First-principles data

Mg2Ge3O6(OH)4 (P1, #1) by r2SCAN meta-GGA → modulus of rigidity (G) 102 GPa, E 249 GPa
BiMoBO6 (P21, #4) by HSE06 hybrid DFT → calculated band gap Eg 4.0 eV
RhTe (P63/mmc, #194) by DFT (PBE) → total magnetic moment per atom 0.0 μB/atom
SbPO2F4 (P21, #4) by r2SCAN+D4 → density 3.64 g/cc, energy relative to competing phases -17 meV atom⁻¹
CsKHgSe2 (Pmc21, #26) by r2SCAN+rVV10 → density 4.99 g/cc, crystal binding energy relative to isolated atoms 2.58 eV atom⁻¹
BaSrI3 (Cmc21) by r2SCAN+rVV10 → total magnetic moment per atom 0.0 μB/atom
CaNi5P3 (Cmcm, #63) by r2SCAN meta-GGA → enthalpy of formation -0.8 eV atom⁻¹
(C4H4N2)(I2) (P-1, #2) by r2SCAN+rVV10 → density 2.81 g/cc, energy relative to competing phases 348 meV atom⁻¹, crystal binding energy relative to isolated atoms 4.30 eV atom⁻¹
WBeB (P4/nmm) by r2SCAN meta-GGA → density 11.95 g/cc, energy relative to competing phases 32 meV atom⁻¹, crystal binding energy relative to isolated atoms 6.30 eV atom⁻¹, total density of states (TDOS) at EF 0.25 per eV per atom
MnFeP2 (P21/m) by r2SCAN meta-GGA → enthalpy of formation -0.5 eV atom⁻¹
Ca2PoI2 (R-3m, #166) by rev-vdW-DF2 → calculated band gap Eg 2.3 eV
Ni3Si (Pm-3m, #221) by a learned potential, in random cells that it relaxed and DFT didn't → ordering energy ΔE_ord from a machine-learned interatomic potential, in cells optimised with that potential and not with DFT 160 meV atom⁻¹
NaCuTe (P-43m, #215) by r2SCAN meta-GGA → enthalpy of formation -0.4 eV atom⁻¹
Tb2CuGe4O12 (P-1) by r2SCAN meta-GGA → density 5.68 g/cc, energy relative to competing phases 21 meV atom⁻¹
KPaOF4 (C2/m, #12) by r2SCAN+rVV10 → total magnetic moment per atom 0.0 μB/atom
Cs2AgMoCl6 (Fm-3m, #225), kelvin: 600 by PBEsol+DMFT on the frontier bands at 600 K, paramagnetic → paramagnetic gap from DMFT on the frontier bands 4.4 eV, long-lived local moment along one axis from paramagnetic DMFT on the frontier bands 3 μ_B, instantaneous m_loc along one axis (DMFT, frontier bands) 3 μ_B
Na3Sb3O8 (P-3) by r2SCAN meta-GGA → total magnetic moment per atom 0.0 μB/atom
FeWN2 (P63/mmc, #194), wavelength: 633, thickness: 10 by r2SCAN meta-GGA → lowest plasma energy Ep over electric-field directions 0.58 eV, intermediate principal plasma energy normalized to the largest 1, optical reflectivity at a wavelength of 633 nm 30 %, plasmonic quality factor −ε1/ε2 at 633 nm 0.00, CIELAB lightness 63, redness (a*) 1
Ca2Cd3Zn (R-3m, #166) by r2SCAN meta-GGA → atomic volume 24 Å3/atom
CaCrAs (P4/nmm, #129) by r2SCAN meta-GGA → total magnetic moment per atom 0.0 μB/atom
Hg2NiWO6 (Imm2, #44) by r2SCAN meta-GGA → density 9.38 g/cc, energy relative to competing phases 142 meV atom⁻¹, crystal binding energy relative to isolated atoms 4.27 eV atom⁻¹
LiCdBO3 (P-1, #2) by r2SCAN meta-GGA → density 4.50 g/cc, energy relative to competing phases -18 meV atom⁻¹, crystal binding energy relative to isolated atoms 5.04 eV atom⁻¹; vs experiment: density = 4.5 g/cm³ (α, triclinic)
RhAsSe (Pca21, #29) by r2SCAN meta-GGA → total magnetic moment per atom 0.0 μB/atom
Sc6Co2Sn (Immm, #71) by DFT (PBE) → density 4.59 g/cc, energy relative to competing phases -16 meV atom⁻¹, crystal binding energy relative to isolated atoms 4.62 eV atom⁻¹, total density of states (TDOS) at EF 0.67 per eV per atom